Simulation summary

compound & symmetry & system & theory & remark & result \\
\hline
Sr2NiTaO6 & I4/m & neutral Ni vacancy, 40-atom cell & PBEsol+DMFT & - & largest lasting moment of a d shell in the paramagnet 0.527 μB; largest instantaneous moment of a d shell 1.271 μB \\
PtPbNi$_2$O$_6$ & No. 146 & $\mathrm{Li_{i}}^{0}$ defect, 40-atom cell & PBEsol+DMFT & - & largest lasting moment of a d shell in the paramagnet 1.810 μB; largest instantaneous moment of a d shell 1.872 μB \\
orthorhombic cobalt tellurite (CoTeO$_{3}$) & Pnma, no. 62 & (100) surface, d$_{slab}$ = 12.0 Å & PBEsol+DMFT & not the ground state & largest lasting moment of a d shell in the paramagnet 2.891 μB; largest instantaneous moment of a d shell 2.913 μB \\
hexagonal Ti$_{6}$CoSe$_{2}$ & P$\bar{6}$2m, no. 189 & - & PBEsol+DMFT & - & largest lasting moment of a d shell in the paramagnet 0.177 μB; largest instantaneous moment of a d shell 1.649 μB; mass enhancement of the quasiparticles 1.238 \\